formula	space group	theory	result
CdHfAs2	R-3m	SevenNet-l3i5 (machine-learned potential)	shear modulus (VRH average) 17.52 GPa; Hill-averaged Young's modulus 48.43 GPa; single-crystal elastic constant C11 100.7 GPa; single-crystal elastic constant C12 44.45 GPa; single-crystal elastic constant C13 57.59 GPa; single-crystal elastic constant C33 96.27 GPa
KInO2	Pna21	DFT (PBEsol)	shear modulus (VRH average) 17.94 GPa; Hill-averaged Young's modulus 45.75 GPa; Poisson's ratio (Hill) 0.275; polycrystalline longitudinal sound velocity 3.635 km/s; transverse elastic wave velocity in the polycrystal 2.025 km/s
AlKSi	#194	PET-OMAD-S (machine-learned potential)	shear modulus (VRH average) 26.73 GPa; Hill-averaged Young's modulus 63.92 GPa; single-crystal elastic constant C11 117.8 GPa; single-crystal elastic constant C12 35.38 GPa; single-crystal elastic constant C13 3.95 GPa; single-crystal elastic constant C33 43.25 GPa
Lu2Ac2Te3S3	#8	PET-MAD-S 1.6 (machine-learned potential)	shear modulus (VRH average) 25.88 GPa; Hill-averaged Young's modulus 66.73 GPa; highest Gamma-point phonon wavenumber of the calculated cell 281.4 cm^-1; alloy formation enthalpy from the Cmcm parent compounds AcLuS3 and AcLuTe3 45.57 meV per atom; Poisson's ratio (Hill) 0.289; polycrystalline longitudinal sound velocity 3.483 km/s